- rock-salt CaO (space group Fm-3m): an optimally tuned hybrid (PBE-based) calculated difference between the minimum direct gap and the fundamental gap with the optimally tuned hybrid functional 0.44 eV, tuned amount of Fock exchange in the short range 28.0 %, Wannier function spread (tuning orbital) 1.14 Å²